[HSE06 on r2SCAN+rVV10 geometries] free-standing ZrO2 slab (parent phase: polar orthorhombic Pca21, orientation: (010), cation layers: 2), polar axis c, bare (remark: not checked against measurements; it may have no barrier to the lower form; only metastable; the k-mesh can miss a band edge): EA (bulk band edge, mean of both faces) = 2.44 eV
[r2SCAN+rVV10] 12-cation-layer unsupported (110) slab of anatase TiO2 (space group I41/amd), with 3 H2O taken up on each face per 25 Å² cell (remark: not checked against measurements; some molecules are loosely bound and turn easily; sensitive to the arrangement of H; the k-mesh can miss a band edge): electron affinity (EA) from the bulk conduction band minimum, higher-vacuum-level face = 3.64 eV, χ (bulk CBM, lower-E_vac side) = 3.59 eV
[r2SCAN+rVV10] freestanding GaN thin film with (110) surfaces and 10 cation layers derived from the Fm-3m rocksalt structure, 2×2 cell, with 5 H2O taken up on each face per 50 Å² cell (remark: not checked against measurements; sensitive to the arrangement of H; the k-mesh can miss a band edge): EA (bulk band edge, mean of both faces) = 2.38 eV
[r2SCAN+rVV10] free-standing (001) slab of monoclinic (P21/c) Hf0.5Zr0.5O2 with 6 cation layers, Hf and Zr in alternate planes, with 3 H2O taken up on each face per 27 Å² cell (remark: not checked against measurements; some molecules are loosely bound and turn easily; sensitive to the arrangement of H; the k-mesh can miss a band edge): electron affinity (EA) from the bulk conduction band minimum, higher-vacuum-level face = 2.80 eV, χ (bulk CBM, lower-E_vac side) = 1.65 eV
[one-shot HSE06 on r2SCAN+rVV10 orbitals and geometries] a free-standing (101) film of 8 cation layers cut from monoclinic (P21/c) HfO2, with 3 H2O taken up on each face per 41 Å² cell (remark: not checked against measurements; sensitive to the arrangement of H; the k-mesh can miss a band edge): EA (bulk band edge, mean of both faces) = 1.06 eV
[one-shot HSE06 on r2SCAN+rVV10 orbitals and geometries] free-standing rutile (P42/mnm) SnO2(100) slab with 6 cation layers, 2×1 cell, with 2 × (O replaced by 2 F) on each face per 30 Å² cell (remark: not checked against measurements; the k-mesh can miss a band edge): EA (bulk band edge, mean of both faces) = 7.81 eV
[one-shot HSE06 on r2SCAN+rVV10 orbitals and geometries] a free-standing (110) film of 8 cation layers cut from cubic (fluorite, Fm-3m) CeO2, with 1 × (3 O replaced by 2 N) on each face per 42 Å² cell (remark: not checked against measurements; one-shot gaps come out too wide in this compound; the k-mesh can miss a band edge): EA (bulk band edge, mean of both faces) = 0.93 eV
[one-shot HSE06 on r2SCAN+rVV10 orbitals and geometries] free-standing rutile (P42/mnm) TiO2(110) slab with 6 cation layers, 2×1 cell, bare, doped with 1 Al for Ti and 1 interstitial H per 38 Å² cell, dopants in the outermost cation layer (remark: not checked against measurements; one-shot gaps come out too wide in this compound; the k-mesh can miss a band edge): electron affinity (E_vac − E_C), near-dopant face = 3.48 eV, electron affinity of the far surface = 4.36 eV, calculated E_gap (counting any surface states) = 3.92 eV
[r2SCAN+rVV10] free-standing rutile (P42/mnm) GeO2(001) slab with 10 cation layers, 2×2 cell, with 8 H2O taken up on each face per 78 Å² cell (remark: not checked against measurements; sensitive to the arrangement of H; the k-mesh can miss a band edge): EA (bulk band edge, mean of both faces) = 3.80 eV